DFT results

formula & system & method & remark & E_vac − E_VBM averaged over both surfaces [eV] & average electron affinity (EA) of the top and bottom surfaces [eV] & theoretical energy gap (counting any surface states) [eV] \\
\hline
isolated slab with 6 metal-atom layers built from bulk antipolar Pbca ZrO2 in the (001) orientation & hkl for a 10.1 × 5.3 × 5.1 Å cell, ε_biax = +1.5%, bare & one-shot HSE06 on r2SCAN+rVV10 orbitals and geometries & not checked against measurements; the k-mesh can miss a band edge & 8.81 & 3.57 & 5.24 \\
a free-standing (111) film of 5 cation layers cut from cubic (Fm-3m) HfO2 & at +3% biaxial strain, bare, held to its symmetry & r2SCAN+rVV10 & not checked against measurements; keeps its phase only while its symmetry is held; the k-mesh can miss a band edge & 6.92 & 2.51 & 4.41 \\
freestanding (001)-oriented tetragonal Hf0.5Zr0.5O2 (P42/nmc) thin film with a thickness of 6 cation layers & indexed on a 3.6 × 3.6 × 5.2 Å cell, Hf and Zr in alternate planes, at +3% biaxial strain, bare, held to its symmetry & HSE06 on r2SCAN+rVV10 geometries & not checked against measurements; keeps its phase only while its symmetry is held; the k-mesh can miss a band edge & 7.91 & 2.99 & 4.93 \\